Relaxed structures from a DFT study of CH3CH(CH3)N adsorbed on Al-terminated Ni2Al3(10-11)

They can include metastable forms and reference structures, such as a clean host or a free molecule. Learned potentials proposed many of the starting structures, and made any amorphous part.

A slab (Al60C3H7NNi30), relaxed in rev-vdW-DF2 with the first 50 atoms held:
101
Lattice="11.7163 0 0 -5.5533 10.3166 0 0 0 25" pbc="T T F"
Al 5.361 1.13 6
Al 1.908 3.193 6
Al -1.546 5.256 6
Al 6.716 7.32 6
Al 3.262 9.383 6
Al 2.685 0.572 6.107
Al 8.154 1.882 6.054
Al -0.769 2.635 6.107
Al 4.7 3.946 6.054
Al 7.493 4.698 6.107
Al 1.246 6.009 6.054
Al 4.039 6.762 6.107
Al -2.208 8.072 6.054
Al 0.585 8.825 6.107
Al 6.055 10.136 6.054
Ni 9.837 0.777 7.418
Ni 6.383 2.841 7.418
Ni 2.929 4.904 7.418
Ni -0.524 6.967 7.418
Ni -3.978 9.031 7.418
Ni 7.162 0.221 7.528
Ni 3.708 2.284 7.528
Ni 0.254 4.348 7.528
Ni -3.2 6.411 7.528
Ni 5.063 8.474 7.528
Al 2.598 0.427 8.839
Al -0.856 2.49 8.839
Al 7.407 4.553 8.839
Al 3.953 6.617 8.839
Al 0.499 8.68 8.839
Al 5.391 1.179 8.892
Al 8.184 1.932 8.946
Al 1.937 3.243 8.892
Al 4.73 3.995 8.946
Al -1.517 5.306 8.892
Al 1.276 6.059 8.946
Al 6.746 7.369 8.892
Al -2.178 8.122 8.946
Al 3.292 9.433 8.892
Al 6.085 10.185 8.946
Ni 7.074 0.074 10.257
Ni 3.62 2.138 10.257
Ni 0.166 4.201 10.257
Ni -3.287 6.264 10.257
Ni 4.975 8.328 10.257
Ni 0.945 1.582 10.366
Ni 9.207 3.645 10.366
Ni 5.753 5.708 10.366
Ni 2.299 7.771 10.366
Ni -1.155 9.835 10.366
Al 8.117 1.792 11.635
Al 1.188 5.944 11.64
Al -2.257 7.976 11.648
Al 6.014 10.056 11.643
Al 5.432 1.22 11.734
Al -0.849 2.489 11.698
Al 1.942 3.315 11.736
Al 4.637 3.847 11.674
Al 7.43 4.587 11.72
Al 3.95 6.63 11.711
Al 6.768 7.414 11.741
Al 0.517 8.694 11.704
Al 2.628 0.492 11.765
Al -1.485 5.324 11.812
Al 3.322 9.465 11.791
Ni 5.673 5.557 13.135
Ni -1.256 9.668 13.131
Ni 6.421 2.921 13.226
Ni 9.097 3.452 13.184
Ni -0.468 7.055 13.247
Ni -3.931 9.073 13.233
Ni 9.888 0.868 13.309
Ni 0.846 1.377 13.255
Ni 2.998 4.972 13.308
Ni 2.175 7.569 13.256
Al 2.309 2.929 14.341
Al 5.143 1.234 14.397
Al 7.919 1.578 14.399
Al -0.644 2.806 14.37
Al 1.019 5.594 14.363
Al 6.806 7.237 14.441
Al 0.595 8.957 14.446
Al 5.875 9.787 14.411
Al 7.482 4.652 14.533
Al -1.708 5.329 14.536
Al 4.131 6.857 14.461
Al -2.271 7.91 14.48
Al 3.228 9.365 14.511
Al 2.637 0.383 14.64
Al 4.718 3.899 14.562
N -0.198 4.42 15.388
C 0.068 4.283 16.852
H 1.019 3.72 16.97
H 1.083 6.212 17.047
H -1.135 2.474 17.091
H -2.009 3.992 17.434
H -0.663 6.258 17.41
C -1.037 3.482 17.536
C 0.251 5.65 17.51
H -0.823 3.351 18.607
H 0.483 5.541 18.58

A slab (Al60C3H7NNi30), relaxed in rev-vdW-DF2 with the first 50 atoms held:
101
Lattice="11.7163 0 0 -5.5533 10.3166 0 0 0 25" pbc="T T F"
Al 5.361 1.13 6
Al 1.908 3.193 6
Al -1.546 5.256 6
Al 6.716 7.32 6
Al 3.262 9.383 6
Al 2.685 0.572 6.107
Al 8.154 1.882 6.054
Al -0.769 2.635 6.107
Al 4.7 3.946 6.054
Al 7.493 4.698 6.107
Al 1.246 6.009 6.054
Al 4.039 6.762 6.107
Al -2.208 8.072 6.054
Al 0.585 8.825 6.107
Al 6.055 10.136 6.054
Ni 9.837 0.777 7.418
Ni 6.383 2.841 7.418
Ni 2.929 4.904 7.418
Ni -0.524 6.967 7.418
Ni -3.978 9.031 7.418
Ni 7.162 0.221 7.528
Ni 3.708 2.284 7.528
Ni 0.254 4.348 7.528
Ni -3.2 6.411 7.528
Ni 5.063 8.474 7.528
Al 2.598 0.427 8.839
Al -0.856 2.49 8.839
Al 7.407 4.553 8.839
Al 3.953 6.617 8.839
Al 0.499 8.68 8.839
Al 5.391 1.179 8.892
Al 8.184 1.932 8.946
Al 1.937 3.243 8.892
Al 4.73 3.995 8.946
Al -1.517 5.306 8.892
Al 1.276 6.059 8.946
Al 6.746 7.369 8.892
Al -2.178 8.122 8.946
Al 3.292 9.433 8.892
Al 6.085 10.185 8.946
Ni 7.074 0.074 10.257
Ni 3.62 2.138 10.257
Ni 0.166 4.201 10.257
Ni -3.287 6.264 10.257
Ni 4.975 8.328 10.257
Ni 0.945 1.582 10.366
Ni 9.207 3.645 10.366
Ni 5.753 5.708 10.366
Ni 2.299 7.771 10.366
Ni -1.155 9.835 10.366
Al 8.113 1.803 11.643
Al 4.663 3.855 11.635
Al -2.266 8.007 11.64
Al 6.005 10.039 11.648
Al 2.617 0.441 11.704
Al 1.978 3.283 11.734
Al 7.413 4.552 11.697
Al -1.512 5.378 11.736
Al 1.183 5.911 11.674
Al 3.976 6.651 11.72
Al 0.497 8.693 11.711
Al 3.314 9.477 11.741
Al 5.421 1.212 11.791
Al -0.826 2.556 11.765
Al 6.778 7.387 11.812
Ni 0.844 1.415 13.132
Ni 2.219 7.62 13.135
Ni 9.884 0.819 13.233
Ni 2.967 4.984 13.226
Ni 5.643 5.516 13.184
Ni -3.922 9.119 13.247
Ni 6.434 2.931 13.309
Ni 9.109 3.44 13.254
Ni -0.456 7.035 13.308
Ni -1.278 9.632 13.256
Al -1.144 4.991 14.34
Al 2.695 0.704 14.446
Al 7.975 1.534 14.411
Al 1.688 3.297 14.397
Al 4.465 3.641 14.399
Al 7.619 4.869 14.37
Al -2.434 7.658 14.363
Al 3.351 9.301 14.441
Al 5.328 1.111 14.511
Al 4.029 6.715 14.533
Al 6.555 7.392 14.537
Al 0.677 8.92 14.461
Al 5.991 9.973 14.48
Al -0.817 2.445 14.641
Al 1.264 5.963 14.563
N 8.066 6.483 15.388
C -3.381 6.345 16.851
H -2.429 5.784 16.966
H -2.372 8.275 17.047
H 7.137 4.532 17.089
H 6.26 6.048 17.437
H -4.117 8.316 17.414
C 7.233 5.539 17.535
C -3.201 7.71 17.511
H 7.45 5.407 18.606
H -2.967 7.601 18.58

A slab (Al60C3H7NNi30), relaxed in rev-vdW-DF2 with the first 50 atoms held:
101
Lattice="11.7163 0 0 -5.5533 10.3166 0 0 0 25" pbc="T T F"
Al 5.361 1.13 6
Al 1.908 3.193 6
Al -1.546 5.256 6
Al 6.716 7.32 6
Al 3.262 9.383 6
Al 2.685 0.572 6.107
Al 8.154 1.882 6.054
Al -0.769 2.635 6.107
Al 4.7 3.946 6.054
Al 7.493 4.698 6.107
Al 1.246 6.009 6.054
Al 4.039 6.762 6.107
Al -2.208 8.072 6.054
Al 0.585 8.825 6.107
Al 6.055 10.136 6.054
Ni 9.837 0.777 7.418
Ni 6.383 2.841 7.418
Ni 2.929 4.904 7.418
Ni -0.524 6.967 7.418
Ni -3.978 9.031 7.418
Ni 7.162 0.221 7.528
Ni 3.708 2.284 7.528
Ni 0.254 4.348 7.528
Ni -3.2 6.411 7.528
Ni 5.063 8.474 7.528
Al 2.598 0.427 8.839
Al -0.856 2.49 8.839
Al 7.407 4.553 8.839
Al 3.953 6.617 8.839
Al 0.499 8.68 8.839
Al 5.391 1.179 8.892
Al 8.184 1.932 8.946
Al 1.937 3.243 8.892
Al 4.73 3.995 8.946
Al -1.517 5.306 8.892
Al 1.276 6.059 8.946
Al 6.746 7.369 8.892
Al -2.178 8.122 8.946
Al 3.292 9.433 8.892
Al 6.085 10.185 8.946
Ni 7.074 0.074 10.257
Ni 3.62 2.138 10.257
Ni 0.166 4.201 10.257
Ni -3.287 6.264 10.257
Ni 4.975 8.328 10.257
Ni 0.945 1.582 10.366
Ni 9.207 3.645 10.366
Ni 5.753 5.708 10.366
Ni 2.299 7.771 10.366
Ni -1.155 9.835 10.366
Al 4.642 3.881 11.64
Al 1.197 5.912 11.649
Al -2.248 7.993 11.643
Al 6.018 10.045 11.635
Al 2.605 0.425 11.697
Al 5.396 1.252 11.736
Al 8.091 1.784 11.675
Al -0.832 2.524 11.72
Al 7.405 4.566 11.711
Al -1.494 5.351 11.741
Al 3.971 6.631 11.704
Al 3.333 9.473 11.734
Al 1.969 3.26 11.812
Al 6.776 7.402 11.791
Al 0.529 8.745 11.766
Ni 9.127 3.494 13.135
Ni 2.198 7.605 13.132
Ni 9.875 0.857 13.226
Ni 0.835 1.389 13.184
Ni 2.986 4.992 13.247
Ni -0.477 7.009 13.233
Ni 6.452 2.908 13.308
Ni 5.63 5.505 13.256
Ni -3.927 9.121 13.309
Ni -1.253 9.63 13.254
Al 5.764 0.864 14.339
Al 2.811 0.742 14.37
Al 4.474 3.531 14.362
Al -1.457 5.174 14.441
Al 4.05 6.894 14.446
Al -2.387 7.723 14.41
Al 3.042 9.488 14.397
Al 5.819 9.831 14.399
Al -0.779 2.588 14.533
Al 1.747 3.265 14.537
Al 7.585 4.793 14.461
Al 1.183 5.846 14.481
Al 6.682 7.301 14.511
Al 8.173 1.837 14.563
Al 0.537 8.635 14.641
N 3.259 2.355 15.387
C 3.529 2.217 16.85
H 4.481 1.656 16.965
H 4.54 4.147 17.045
H 2.333 0.405 17.091
H 1.453 1.92 17.433
H 2.795 4.19 17.41
C 2.427 1.412 17.535
C 3.71 3.584 17.509
H 2.642 1.283 18.606
H 3.943 3.475 18.578

A slab (Al60C3H7NNi30), relaxed in rev-vdW-DF2 with the first 50 atoms held:
101
Lattice="11.7163 0 0 -5.5533 10.3166 0 0 0 25" pbc="T T F"
Al 5.361 1.13 6
Al 1.908 3.193 6
Al -1.546 5.256 6
Al 6.716 7.32 6
Al 3.262 9.383 6
Al 2.685 0.572 6.107
Al 8.154 1.882 6.054
Al -0.769 2.635 6.107
Al 4.7 3.946 6.054
Al 7.493 4.698 6.107
Al 1.246 6.009 6.054
Al 4.039 6.762 6.107
Al -2.208 8.072 6.054
Al 0.585 8.825 6.107
Al 6.055 10.136 6.054
Ni 9.837 0.777 7.418
Ni 6.383 2.841 7.418
Ni 2.929 4.904 7.418
Ni -0.524 6.967 7.418
Ni -3.978 9.031 7.418
Ni 7.162 0.221 7.528
Ni 3.708 2.284 7.528
Ni 0.254 4.348 7.528
Ni -3.2 6.411 7.528
Ni 5.063 8.474 7.528
Al 2.598 0.427 8.839
Al -0.856 2.49 8.839
Al 7.407 4.553 8.839
Al 3.953 6.617 8.839
Al 0.499 8.68 8.839
Al 5.391 1.179 8.892
Al 8.184 1.932 8.946
Al 1.937 3.243 8.892
Al 4.73 3.995 8.946
Al -1.517 5.306 8.892
Al 1.276 6.059 8.946
Al 6.746 7.369 8.892
Al -2.178 8.122 8.946
Al 3.292 9.433 8.892
Al 6.085 10.185 8.946
Ni 7.074 0.074 10.257
Ni 3.62 2.138 10.257
Ni 0.166 4.201 10.257
Ni -3.287 6.264 10.257
Ni 4.975 8.328 10.257
Ni 0.945 1.582 10.366
Ni 9.207 3.645 10.366
Ni 5.753 5.708 10.366
Ni 2.299 7.771 10.366
Ni -1.155 9.835 10.366
Al 8.096 1.794 11.649
Al 4.67 3.865 11.646
Al -2.271 7.998 11.635
Al 6.006 10.062 11.645
Al 2.599 0.44 11.709
Al 2.003 3.285 11.725
Al 7.412 4.579 11.708
Al -1.5 5.36 11.736
Al 1.19 5.907 11.673
Al 3.966 6.62 11.712
Al 0.515 8.716 11.717
Al 3.321 9.474 11.741
Al 5.395 1.221 11.794
Al -0.812 2.548 11.767
Al 6.759 7.412 11.791
Ni 9.11 3.477 13.136
Ni 2.204 7.63 13.129
Ni 9.85 0.839 13.234
Ni 6.436 2.934 13.248
Ni -0.471 7.035 13.227
Ni -1.278 9.645 13.184
Ni 0.817 1.397 13.254
Ni 2.961 4.991 13.304
Ni 5.633 5.503 13.262
Ni -3.923 9.121 13.314
Al 1.487 3.42 14.322
Al 2.772 0.763 14.403
Al 4.448 3.553 14.384
Al -1.355 5.115 14.403
Al -2.366 7.718 14.398
Al 3.149 9.421 14.44
Al 5.835 9.82 14.416
Al 5.499 1.02 14.49
Al 8.041 1.749 14.486
Al 7.603 4.77 14.455
Al 4.072 6.882 14.465
Al 6.711 7.285 14.511
Al 0.553 8.794 14.525
Al -0.91 2.502 14.642
Al 1.202 6.002 14.56
N 4.012 1.915 15.411
C 4.018 1.972 16.909
H 3.253 4.017 17.07
H -1.095 10.161 17.139
H 2.721 0.255 17.234
H 5.037 2.277 17.223
H 1.999 2.753 17.171
C 3.738 0.593 17.505
C 3.035 3.007 17.454
H 3.798 0.62 18.603
H 3.084 3.045 18.553

A slab (Al60C3H7NNi30), relaxed in rev-vdW-DF2 with the first 50 atoms held:
101
Lattice="11.7163 0 0 -5.5533 10.3166 0 0 0 25" pbc="T T F"
Al 5.361 1.13 6
Al 1.908 3.193 6
Al -1.546 5.256 6
Al 6.716 7.32 6
Al 3.262 9.383 6
Al 2.685 0.572 6.107
Al 8.154 1.882 6.054
Al -0.769 2.635 6.107
Al 4.7 3.946 6.054
Al 7.493 4.698 6.107
Al 1.246 6.009 6.054
Al 4.039 6.762 6.107
Al -2.208 8.072 6.054
Al 0.585 8.825 6.107
Al 6.055 10.136 6.054
Ni 9.837 0.777 7.418
Ni 6.383 2.841 7.418
Ni 2.929 4.904 7.418
Ni -0.524 6.967 7.418
Ni -3.978 9.031 7.418
Ni 7.162 0.221 7.528
Ni 3.708 2.284 7.528
Ni 0.254 4.348 7.528
Ni -3.2 6.411 7.528
Ni 5.063 8.474 7.528
Al 2.598 0.427 8.839
Al -0.856 2.49 8.839
Al 7.407 4.553 8.839
Al 3.953 6.617 8.839
Al 0.499 8.68 8.839
Al 5.391 1.179 8.892
Al 8.184 1.932 8.946
Al 1.937 3.243 8.892
Al 4.73 3.995 8.946
Al -1.517 5.306 8.892
Al 1.276 6.059 8.946
Al 6.746 7.369 8.892
Al -2.178 8.122 8.946
Al 3.292 9.433 8.892
Al 6.085 10.185 8.946
Ni 7.074 0.074 10.257
Ni 3.62 2.138 10.257
Ni 0.166 4.201 10.257
Ni -3.287 6.264 10.257
Ni 4.975 8.328 10.257
Ni 0.945 1.582 10.366
Ni 9.207 3.645 10.366
Ni 5.753 5.708 10.366
Ni 2.299 7.771 10.366
Ni -1.155 9.835 10.366
Al 8.093 1.795 11.646
Al 4.669 3.864 11.648
Al -2.27 7.996 11.638
Al 6.006 10.061 11.644
Al 2.598 0.437 11.705
Al 2.003 3.286 11.723
Al 7.41 4.577 11.705
Al -1.5 5.36 11.737
Al 1.189 5.909 11.676
Al 3.965 6.622 11.714
Al 0.516 8.718 11.722
Al 3.32 9.474 11.74
Al 5.394 1.22 11.798
Al -0.813 2.546 11.762
Al 6.76 7.411 11.792
Ni 9.109 3.478 13.131
Ni 2.203 7.632 13.134
Ni 9.851 0.84 13.229
Ni 6.429 2.937 13.247
Ni -0.47 7.036 13.23
Ni -1.274 9.643 13.186
Ni 0.817 1.398 13.25
Ni 2.96 4.993 13.308
Ni 5.631 5.504 13.262
Ni -3.923 9.12 13.315
Al 1.486 3.422 14.317
Al 2.774 0.758 14.391
Al 4.44 3.553 14.396
Al 7.603 4.771 14.447
Al -1.358 5.118 14.404
Al -2.363 7.723 14.406
Al 3.148 9.423 14.439
Al 5.833 9.819 14.413
Al 5.499 1.024 14.498
Al 8.038 1.746 14.473
Al 4.074 6.884 14.467
Al 6.712 7.284 14.512
Al 0.548 8.794 14.539
Al -0.912 2.506 14.632
Al 1.202 6.004 14.567
N 4 1.903 15.414
C 3.95 1.919 16.913
H 1.786 1.63 17.064
H 6.031 2.551 17.139
H 2.307 3.334 17.134
H 4.845 3.887 17.175
H 4.167 0.888 17.26
C 2.57 2.306 17.44
C 5.026 2.84 17.485
H 2.551 2.268 18.54
H 5.02 2.815 18.585
